Formula; Symmetry; Functional; Calculated electronic band gap [eV]
C13H11Br2N2Sb; Cm; HSE06; 3.0